Computed values

Task: estimate the SevenNet-l3i5 (machine-learned potential) result for Ta_Sn in hexagonal SnTi₃ (1 of 6 replaced).
Answer: energy of substitution 1.51 eV

Q: What does vdW-DF-C09 give for an ultrathin sheet of PtSn₂Hf₂Se₁₀?
A: The ionization potential is 5.95 eV.

Q: What does DFT-LDA give for neutral P_Ga (site 2 of 3) in Ga₃In₃P₅As (P3m1) (calculated in a cell of 36 atoms)?
A: The total spin moment per cell is 0.000 μB and the maximum site-projected spin moment is 0.000 μB.

Task: estimate the optB88-vdW result for a (101)-oriented slab of CaCl₂ (~14 Å thick, outermost Cl replaced by Br).
Answer: computed minimum direct energy gap 4.383 eV

Q: What does optB88-vdW+U give for MnUBa₂S₆ (Fm-3m)?
A: The magnetic moment per atom is 0.50 μ_B/atom.

Q: What does GGA-PBEsol give for the (001) surface plane of Ni₆Fe₅Ge (Immm) (5.2 Å thick layer) (remark: doubtful)?
A: The spin polarization around the Fermi energy is -59.26 %.

Q: What does HSE12 give for the (010) surface plane of In₂PAs (Cm) (8.5 Å thick layer)?
A: The computed energy band gap is 1.94 eV.

Q: What does r2SCAN+SOC give for Zr_Nb (8-fold site) in W₄Nb₅ (I4/mmm) (1 of 15 replaced)?
A: The N(E) within ~0.4 eV of EF is 0.824 states/eV per atom.